1. Ga2CS in R3m, -2% uniaxial strain along [0001]: PET-OMat-S (machine-learned potential) frequency of the lowest Γ-point optical mode (negative values denote imaginary frequencies) 94.80 cm-1
2. Mn3Co3S8 in R-3m, +2.4% biaxial strain in the (0001) plane: MACE-MPA-0 (machine-learned potential) E_strained − E_unstrained 8.033 meV atom⁻¹, average in-plane stress (tensile positive) 3.376 GPa